Computed values

* C15 TaCr2: DFT (PBEsol) electronic DOS in a window of about ±0.4 eV centered on the Fermi energy 1.056 states/eV per atom